DFT (PBE) run on PbS (space group P6₃mc) finished: elastic constant C11 = 52.65 GPa, elastic constant C12 = 53.96 GPa, elastic constant C13 = 14.36 GPa, elastic constant C33 = 91.78 GPa, elastic constant C44 = 13.89 GPa
rVV10 run on Ti₃WSe₅TeS₂ (space group P3m1), under +3% shear between [11̄00] and [0001] finished: mean distance to the nearest neighbour = 2.559 Å, shortest distance from Ti to its first shell of neighbours = 2.401 Å, longest distance from Ti to its first shell of neighbours = 2.594 Å
SevenNet-0 (machine-learned potential) run on Au₅FBr₄ (space group I4/mmm) (remark: doubtful: it relaxed to a cell whose proportions differ from the given one's by over 8%; without LO-TO splitting) finished: top optical phonon = 158 cm-1
WC run on Al₂CuNi (space group P2/m), (001) in-plane biaxial strain of -1% finished: density of states within about 0.2 eV of the Fermi level = 0.354 states/eV per atom, mean Fermi velocity = 6.783 10⁵ m/s
DFT (PBEsol) run on Cu₂Y₃ (space group P6₃/m), (112̄0) in-plane biaxial strain of +3% finished: lattice constant c = 4.891 Å, density = 5.545 g/cm³, mean distance to the nearest neighbour = 2.741 Å, shortest distance from Y to its first shell of neighbours = 2.802 Å, longest distance from Y to its first shell of neighbours = 3.700 Å, strain normal to the (11-20) plane = -3.709 %
GFN1-xTB (tight binding) run on Si₃C₅ (space group P4̄3m), (001) in-plane biaxial strain of -2.25%, no out-of-plane cell relaxation (remark: without LO-TO splitting) finished: top optical phonon = 881 cm-1
DFT (r2SCAN) run on GaYP2 (space group P3m1) finished: energy of formation = -0.74 eV/atom
DFT (r2SCAN) run on Al₁₂Nb₃Sc (space group P4mm), lattice fixed to that of ScHf₃Al₁₂ finished: density of states within about 0.4 eV of the Fermi level = 0.322 states/eV per atom